Relaxed structures from a DFT study of HCOOH adsorbed on Mo(110) precovered with 2.3 (Cp) per nm²

They can include metastable forms and reference structures, such as a clean host or a free molecule. Learned potentials proposed many of the starting structures, and made any amorphous part.

A slab (C21H22Mo100O2), relaxed in rev-vdW-DF2 with the first 50 atoms held:
145
Lattice="13.6343 0 0 -4.5448 12.8545 0 0 0 22.5" pbc="T T F"
Mo 0 0 6
Mo 2.727 0 6
Mo 5.454 0 6
Mo 8.181 0 6
Mo 10.907 0 6
Mo -0.909 2.571 6
Mo 1.818 2.571 6
Mo 4.545 2.571 6
Mo 7.272 2.571 6
Mo 9.998 2.571 6
Mo -1.818 5.142 6
Mo 0.909 5.142 6
Mo 3.636 5.142 6
Mo 6.363 5.142 6
Mo 9.089 5.142 6
Mo -2.727 7.713 6
Mo 0 7.713 6
Mo 2.727 7.713 6
Mo 5.454 7.713 6
Mo 8.181 7.713 6
Mo -3.636 10.284 6
Mo -0.909 10.284 6
Mo 1.818 10.284 6
Mo 4.545 10.284 6
Mo 7.272 10.284 6
Mo 0.909 1.286 8.226
Mo 3.636 1.286 8.226
Mo 6.363 1.286 8.226
Mo 9.089 1.286 8.226
Mo 11.816 1.286 8.226
Mo 0 3.856 8.226
Mo 2.727 3.856 8.226
Mo 5.454 3.856 8.226
Mo 8.181 3.856 8.226
Mo 10.907 3.856 8.226
Mo -0.909 6.427 8.226
Mo 1.818 6.427 8.226
Mo 4.545 6.427 8.226
Mo 7.272 6.427 8.226
Mo 9.999 6.427 8.226
Mo -1.818 8.998 8.226
Mo 0.909 8.998 8.226
Mo 3.636 8.998 8.226
Mo 6.363 8.998 8.226
Mo 9.089 8.998 8.226
Mo -2.727 11.569 8.226
Mo 0 11.569 8.226
Mo 2.727 11.569 8.226
Mo 5.454 11.569 8.226
Mo 8.181 11.569 8.226
Mo 5.458 0.011 10.416
Mo 10.885 0.001 10.431
Mo 7.278 2.59 10.435
Mo 12.713 2.556 10.439
Mo 0.898 5.139 10.412
Mo 6.335 5.12 10.407
Mo 9.104 5.158 10.446
Mo 10.883 7.711 10.434
Mo -3.615 10.291 10.421
Mo 4.569 10.276 10.44
Mo 2.718 0.018 10.468
Mo 8.162 0.004 10.475
Mo 4.551 2.544 10.463
Mo 1.804 2.59 10.466
Mo 9.991 2.576 10.456
Mo -1.819 5.143 10.473
Mo 3.637 5.116 10.456
Mo -0.012 7.716 10.468
Mo 2.717 7.704 10.456
Mo 5.447 7.718 10.474
Mo 8.169 7.72 10.468
Mo -0.901 10.279 10.47
Mo 1.832 10.274 10.491
Mo 7.28 10.287 10.46
Mo -4.536 12.842 10.465
Mo 2.767 3.832 12.544
Mo -0.96 6.497 12.548
Mo 3.585 1.28 12.579
Mo 11.8 1.331 12.616
Mo 8.173 3.854 12.6
Mo 7.233 6.429 12.562
Mo 1.818 6.472 12.581
Mo 9.083 9.044 12.561
Mo -1.738 9.064 12.642
Mo 2.754 11.546 12.551
Mo 0.027 11.617 12.579
Mo 5.488 11.581 12.557
Mo 8.201 11.563 12.567
Mo 0.828 1.303 12.695
Mo 6.365 1.27 12.68
Mo 9.064 1.293 12.654
Mo 5.481 3.837 12.688
Mo 0.02 3.908 12.672
Mo 10.929 3.861 12.675
Mo 4.524 6.38 12.667
Mo 10.038 6.499 12.652
Mo 3.682 9.021 12.707
Mo 6.359 9.047 12.697
Mo 0.905 8.933 12.832
Mo -2.758 11.57 12.767
O 9.156 7.683 14.27
C 7.831 7.266 14.523
C 12.968 1.587 14.636
C 11.728 2.449 14.639
C 6.985 3.622 14.646
C 2.895 6.558 14.63
C 7.853 1.404 14.736
C 0.484 2.52 14.736
C 5.879 2.644 14.746
C 8.256 2.828 14.665
C 12.2 3.856 14.729
C 1.733 7.519 14.671
C -0.724 9.793 14.676
C -2.208 10.076 14.676
C -0.059 11.13 14.73
C -1.108 12.153 14.672
C 4.119 7.368 14.757
O 7.01 8.483 14.79
C 2.333 8.881 14.79
C 6.422 1.315 14.917
C 0.001 3.872 14.912
C 3.771 8.754 14.936
C -2.423 11.521 14.886
H 3.616 0.317 15.05
H 8.511 0.617 15.124
H 5.063 6.971 15.143
H -2.896 9.361 15.139
H 12.961 0.68 15.249
H 1.451 2.22 15.153
H 4.897 2.905 15.153
H 6.939 4.554 15.214
H 11.586 4.659 15.15
H 2.82 5.616 15.184
H 7.576 9.158 15.228
H 10.899 2.13 15.277
H 9.08 3.188 15.287
H 0.886 7.25 15.312
H 1.827 9.686 15.321
H 0.828 11.296 15.347
H 5.908 0.496 15.416
H 0.552 4.668 15.41
H -0.401 9.024 15.388
H 4.402 9.481 15.444
H 7.816 6.675 15.461
H -3.147 11.918 15.6
